Computed values

crystal & case & method & remark & segregation energy from a substitutional site in bulk Ru (negative if bound) (most stable site) [eV] \\
\hline
F at the (10$\bar{1}$3)[1$\bar{2}$10] symmetric tilt grain boundary of hcp Ru & 1 solute atom per 0.67 nm² & PBEsol & the same calculation in r2SCAN missed its lab check & -1.54 \\